First-principles data

According to PBE0-D3(BJ)//ωB97X-D3(BJ), dissociative electron attachment to gas-phase CClI yielding Cl⁻ and CI (remark: not checked against measurements) has a thermochemical threshold energy at 0 K of -0.07 eV. At the ωB97M-V//ωB97X-D3(BJ) level, the gas-phase ion-pair formation e⁻ + ZnCl2(SMe2) → ZnCl2⁻ + Me2S⁺ + e⁻ (remark: not checked against measurements) shows a thermochemical threshold energy at 0 K of 8.23 eV. At the ωB97M-V//ωB97X-D3(BJ) level, the gas-phase dissociative ionization e⁻ + Ta(NtBu)(OH)2 → Ta(NtBu)(OH) + OH⁺ + 2 e⁻ (remark: not checked against measurements; spin-contaminated) shows a thermochemical threshold energy at 0 K of 18.44 eV. At the B2GP-PLYP-D3(BJ)//ωB97X-D3(BJ) level, O₂CH⁻ formation from gaseous Al(O₂CH)₂ by electron-induced ion-pair dissociation, leaving Al(O₂CH)⁺ (remark: not checked against measurements) shows a thermochemical threshold energy at 0 K of 8.62 eV. At the r2SCAN-D4//ωB97X-D3(BJ) level, the gas-phase ion-pair formation e⁻ + SnMe2Br → SnMeBr⁺ + CH3⁻ + e⁻ (remark: not checked against measurements) shows a thermochemical threshold energy at 0 K of 9.72 eV. According to B2GP-PLYP-D3(BJ)//ωB97X-D3(BJ), the gas-phase dissociative ionization e⁻ + AlMe2Et → AlMe2 + C2H5⁺ + 2 e⁻ (remark: not checked against measurements) has a thermochemical threshold energy at 0 K of 11.29 eV. At the B2GP-PLYP-D3(BJ)//ωB97X-D3(BJ) level, the gas-phase dissociative ionization e⁻ + Mo(dmae) → Mo + dmae⁺ (rearranged) + 2 e⁻ (dmae: 2-dimethylaminoethoxo) (remark: not checked against measurements) shows a thermochemical threshold energy at 0 K of 8.26 eV. According to ωB97M-V//ωB97X-D3(BJ), the gas-phase dissociative electron attachment e⁻ + GeH3(iBu) → GeH2(iBu) + H⁻ (remark: not checked against measurements) has a thermochemical threshold energy at 0 K of 2.79 eV. According to PBE0-D3(BJ)//ωB97X-D3(BJ), the gas-phase dissociative ionization e⁻ + AlMe(SiMe3) → AlMe + SiMe3⁺ + 2 e⁻ (remark: not checked against measurements) has a thermochemical threshold energy at 0 K of 7.77 eV. At the ωB97M-V//ωB97X-D3(BJ) level, the gas-phase dissociative electron attachment e⁻ + AlH(OtBu) → AlH + OtBu⁻ (remark: not checked against measurements) shows a thermochemical threshold energy at 0 K of 1.55 eV. According to B2GP-PLYP-D3(BJ)//ωB97X-D3(BJ), the dissociative (e,2e) reaction of gas-phase WSF leading to neutral WS and the F⁺ ion (remark: not checked against measurements; a ground state's spin is unsure; spin-contaminated) has a thermochemical threshold energy at 0 K of 23.32 eV. According to CCSD(T)//ωB97X-D3(BJ), the gas-phase dissociative ionization e⁻ + SiCpCl2 → SiCpCl⁺ + Cl + 2 e⁻ (remark: not checked against measurements) has a thermochemical threshold energy at 0 K of 10.70 eV. According to ωB97M-V//ωB97X-D3(BJ), the gas-phase dissociative ionization e⁻ + TeO2(OH)2 → TeO2(OH)⁺ (rearranged) + OH + 2 e⁻ (remark: not checked against measurements) has a thermochemical threshold energy at 0 K of 11.96 eV. At the ωB97M-V//ωB97X-D3(BJ) level, the gas-phase ion-pair formation e⁻ + AlH2(vinyl) → AlH2⁺ + C2H3⁻ + e⁻ (remark: not checked against measurements) shows a thermochemical threshold energy at 0 K of 10.24 eV. At the ωB97M-V//ωB97X-D3(BJ) level, the Hf(OH)₃⁻ + OH channel of dissociative attachment to Hf(OH)₄ in the gas phase (remark: not checked against measurements) shows a thermochemical threshold energy at 0 K of 5.22 eV. According to B2GP-PLYP-D3(BJ)//ωB97X-D3(BJ), the gas-phase electron-impact dissociative ionization e + HfH₂F → HfHF⁺ + H + 2e (remark: not checked against measurements; a structure keeps a stray imaginary mode) has a thermochemical threshold energy at 0 K of 10.29 eV. According to B2GP-PLYP-D3(BJ)//ωB97X-D3(BJ), the gas-phase dissociative ionization e⁻ + hmds → (CH3)2SiNSi(CH3)3 + CH3⁺ + 2 e⁻ (parent molecule: bis(trimethylsilyl)aminyl radical) (remark: not checked against measurements) has a thermochemical threshold energy at 0 K of 11.24 eV. According to B2GP-PLYP-D3(BJ)//ωB97X-D3(BJ), gas-phase negative ion formation via e⁻ + MoH₂F₄ → MoHF₄⁻ + H (remark: not checked against measurements) has a thermochemical threshold energy at 0 K of -1.64 eV. At the PBE0-D3(BJ)//ωB97X-D3(BJ) level, the gas-phase dissociative ionization e⁻ + AgCl → Ag⁺ + Cl + 2 e⁻ (remark: not checked against measurements) shows a thermochemical threshold energy at 0 K of 10.74 eV. At the ωB97M-V//ωB97X-D3(BJ) level, the dissociative attachment reaction e⁻ + Hf(SH)₂(g) → Hf(SH)⁻(g, rearranged) + SH(g) (remark: not checked against measurements) shows a thermochemical threshold energy at 0 K of 1.42 eV. According to PBE0-D3(BJ)//ωB97X-D3(BJ), the gas-phase ion-pair formation e⁻ + ZrCp2Cl2 → ZrCpCl2⁺ + Cp⁻ + e⁻ (remark: not checked against measurements) has a thermochemical threshold energy at 0 K of 8.80 eV. According to r2SCAN-D4//ωB97X-D3(BJ), the dissociative (e,2e) reaction of gas-phase SnH₂I₂ leading to neutral SnH₂I and the I⁺ ion (remark: not checked against measurements) has a thermochemical threshold energy at 0 K of 12.96 eV. According to ωB97M-V//ωB97X-D3(BJ), the gas-phase dissociative ionization e⁻ + Mo(EtCp)(CO)(NO) → Mo(EtCp)(CO)⁺ + NO + 2 e⁻ (remark: not checked against measurements; far from the other functionals) has a thermochemical threshold energy at 0 K of 9.18 eV. According to B2GP-PLYP-D3(BJ)//ωB97X-D3(BJ), the polar dissociation of an isolated SnH₂F₂ molecule to SnH₂F⁺ and F⁻ by electron impact (remark: not checked against measurements) has a thermochemical threshold energy at 0 K of 9.71 eV.